{"formula": "Ag4CuAu3Sb4", "sg": "I-42m", "xc": "TPSS", "remark": "doubtful: it includes the strain energy of another functional's geometry", "mixing energy relative to AgCuSb and AgAuSb in the P4/nmm structure [meV per atom]": 5.623}